Formula, Space group, System, Method, Remark, Principal ¹⁷O hyperfine value (smallest in size) [MHz], Principal ¹⁷O hyperfine value (middle in size) [MHz], Principal ¹⁷O hyperfine value (largest in size) [MHz], Core-polarization part of the isotropic ¹⁷O hyperfine coupling [MHz]
monoclinic ZrO2, "P21/c, #14", "Mn substitutional on Zr (Mn_Zr), charge -1, spin 2, about C1 symmetry, nucleus: O with 3 Zr at 2.07 to 2.13 Å, 2.78 Å from the atom with the most spin", HSE06 hybrid DFT, -, -0.89, -0.93, -3.58, 0.35
α-aluminum oxide, -, "Bi at the Al position, charge -1, spin 1/2, about C3 symmetry, nucleus: O with 3 Al at 1.81 to 1.91 Å and 1 Bi at 2.14 Å, 2.14 Å from the atom with the most spin, mean of 3 alike", HSE06 hybrid DFT, -, 3.93, 5.49, -6.41, 1.83
ordered Hf0.5Zr0.5O2, "Pc, #7", "Y-Y pair (Y_Hf–Y_Zr), polar orthorhombic phase, Hf and Zr in alternate (001) planes, charge -1, spin 1/2, about C1 symmetry, nucleus: O with 1 Hf at 2.06 Å, 1 Zr at 2.11 Å and 2 Y at 2.20 to 2.98 Å, 2.66 Å from the atom with the most spin", HSE06 hybrid DFT, this charge is never the stable one, -0.01, -0.27, -28.7, 7.96
MgO, Fm-3m, "Co on Mg's site, charge 0, spin 3/2, about D2h symmetry, nucleus: O with 5 Mg at 2.08 to 2.10 Å and 1 Co at 2.13 Å, 2.13 Å from the atom with the most spin, mean of 4 alike", HSE06 hybrid DFT, -, -8.56, -9.59, -17.4, 1.83
HfO2, "Pca21, #29", "C-Ti pair (C_O–Ti_Hf), charge +1, spin 1/2, on the O site with 3 Hf at a mean 2.10 Å, about C1 symmetry, nucleus: O with 2 Hf at 2.03 to 2.08 Å and 1 Ti at 2.17 Å, 2.78 Å from the atom with the most spin", HSE06 hybrid DFT, this charge is never the stable one; the electron may be partly the host's own, -4.01, -4.11, -14.2, 2.33
wurtzite ZnO, "P63mc, #186", "Ag-In pair (Ag_Zn–In_Zn), charge +1, spin 1/2, about C1 symmetry, nucleus: O with 4 Zn at 1.97 to 2.01 Å, 3.06 Å from the atom with the most spin", HSE06 hybrid DFT, -, -5.26, -5.31, -12.1, 1.66
rutile TiO2, "P42/mnm, #136", "Al-Ga pair (Al_Ti–Ga_Ti), charge -1, spin 1/2, about C1 symmetry, nucleus: O with 1 Al at 1.96 Å, 1 Ga at 2.06 Å and 1 Ti at 2.19 Å, with the most spin", HSE06 hybrid DFT, this charge is never the stable one, 77.3, 79.2, -318, 113
cubic Y2O3, Ia-3, "interstitial H next to interstitial O, charge 0, spin 1/2, about C1 symmetry, nucleus: O with 4 Y at 2.25 to 2.30 Å, 2.77 Å from the atom with the most spin", HSE06 hybrid DFT, this charge is never the stable one, -1.23, -1.29, -18.1, 4.58
ZrSiO4, I41/amd, "vacancy of O next to a vacancy of O, charge -1, spin 1/2, about C2 symmetry, nucleus: O with 1 Si at 1.62 Å and 2 Zr at 2.12 to 2.32 Å, 2.32 Å from the atom with the most spin, mean of 2 alike", HSE06 hybrid DFT, this charge is never the stable one, -0.08, -0.39, -4.40, 0.52
tetragonal GeO2, -, "As-vacancy pair (As_Ge–V_Ge), charge -2, spin 1/2, about C1 symmetry, nucleus: O with 2 Ge at 1.77 Å, 2.79 Å from the atom with the most spin", HSE06 hybrid DFT, -, -4.14, -4.24, -14.1, 2.44
alpha-quartz SiO2, P3221, "Ge on Si's site next to S on O's site, charge +1, spin 1/2, about C1 symmetry, nucleus: O with 2 Si at 1.62 Å, 3.31 Å from the atom with the most spin", HSE06 hybrid DFT, -, -3.01, -3.05, -9.09, 1.41
bixbyite In2O3, "Ia-3, #206", "Au substitutional on In (Au_In), charge +1, spin 1/2, on the In site with 6 O at a mean 2.18 Å, about Ci symmetry, nucleus: O with 3 In at 2.13 to 2.20 Å and 1 Au at 2.27 Å, 2.27 Å from the atom with the most spin, mean of 2 alike", HSE06 hybrid DFT, this charge is never the stable one, -42.2, -42.4, -161, 34.1